DFT results

Q: What does r2SCAN meta-GGA give for NaMnSe₂ (space group Pm)?
A: The largest atomic moment is 4.09 μB and the magnetisation is 0.00 T.